Simulation summary

DFT-PBEsol run on Pd3Se2 (space group R32, No. 155), under an applied pressure of 2.5 GPa finished: volume per atom = 17.9 Å^3/atom